Formula	Space group	Case	Method	Remark	Result
Y3Ir2AgIn3(10-10)	P-62m	13.1-Å-thick slab	PET-OMat-S (machine-learned potential)	-	surface energy σ 1.07 J/m2
Sr3Au2In7(100)	C2/m	15.0-Å-thick slab	r2SCAN	-	nearest-neighbor distance averaged over all atoms 3.002 angstrom; slab thickness between the outermost nuclei 13.48 angstrom; separation of the closest pair of atoms 2.687 angstrom
M-YTaO4	-	substitutional H impurity at the O site (3-fold site), 1 out of 16	PBEsol	doubtful: differences from other cells or methods may come from unequal k-meshes, smearings or other settings	max. atomic spin moment m_s 0.286 Bohr magnetons
NaH3O2	Pbca	-	HISS	-	calculated energy gap 7.26 eV